Computed values

[r²SCAN] MgZnS2 (Pna21), for T = 600 K: lattice thermal conductivity along the a axis = 5.5 W/m·K, lattice thermal conductivity along the b axis = 5.7 W/m·K, lattice thermal conductivity along the c axis = 6.2 W/m·K